First-principles data

Formula & Symmetry & Theory & Remark & Result \\
\hline
CdIn$_{7}$Ga$_{2}$ON$_{9}$ & P1 & DFT (r2SCAN) & - & decomposition energy (negative if stable) 58 meV atom⁻¹; atomisation energy per atom 3.77 eV per atom \\
Pt5AgP & P4/mmm & r2SCAN+rVV10 & with spin-orbit coupling & decomposition energy (negative if stable) 33 meV atom⁻¹ \\
HfTiO$_{4}$ (hafnium titanium oxide) & C2/c & DFT (r2SCAN) & - & decomposition energy (negative if stable) 6 meV atom⁻¹ \\
Ba$_{2}$Fe$_{4}$OS$_{5}$ & Pmc2$_{1}$ & DFT (r2SCAN) & - & decomposition energy (negative if stable) 48 meV atom⁻¹ \\
Lu5Y5Ni4Pt4Au2Sn2Bi4Sb4 & I-4 & DFT (r2SCAN) & - & decomposition energy (negative if stable) 36 meV atom⁻¹ \\
intermetallic CoBe$_{4}$ & I4/m & DFT (r2SCAN) & - & decomposition energy (negative if stable) 27 meV atom⁻¹; D(E$_{F}$) 0.23 per eV per atom \\
Rb$_{3}$ReO$_{5}$ (rubidium rhenium oxide) & P2$_{1}$/c & r2SCAN0 & - & decomposition energy (negative if stable) 47 meV atom⁻¹ \\
AlSiSe & R$\bar{3}$m & r2SCAN+D4 & - & decomposition energy (negative if stable) -21 meV atom⁻¹ \\
TaWSi$_{4}$ (tantalum tungsten silicide) & P4/nmm & DFT (r2SCAN) & - & decomposition energy (negative if stable) 38 meV atom⁻¹; D(E$_{F}$) 0.18 per eV per atom \\
Sn$_{2}$AsTe & R$\bar{3}$m & DFT (r2SCAN) & - & decomposition energy (negative if stable) 52 meV atom⁻¹; D(E$_{F}$) 0.56 per eV per atom \\
Ti$_{4}$Ta$_{4}$C$_{5}$N$_{3}$ & R$\bar{3}$m & DFT (r2SCAN) & - & decomposition energy (negative if stable) 30 meV atom⁻¹; D(E$_{F}$) 0.33 per eV per atom \\
Bi$_{2}$O(SeO$_{4}$)$_{2}$ & C2/m & DFT (r2SCAN) & - & decomposition energy (negative if stable) 22 meV atom⁻¹ \\
Ba4PbBi2SbO12 & R-3 & DFT (r2SCAN) & - & decomposition energy (negative if stable) 17 meV atom⁻¹; D(E$_{F}$) 0.14 per eV per atom \\
triclinic La$_2$Ni$_2$O$_{12}$PbRu$_2$Sr & P1 & DFT (r2SCAN) & - & decomposition energy (negative if stable) 1 meV atom⁻¹ \\
CaPbFeNbO$_{6}$ & R3 & r2SCAN+U & with spin-orbit coupling & decomposition energy (negative if stable) 41 meV atom⁻¹ \\
PbSn2GeTe4 & Cm & r2SCAN+rVV10 & - & decomposition energy (negative if stable) 21 meV atom⁻¹ \\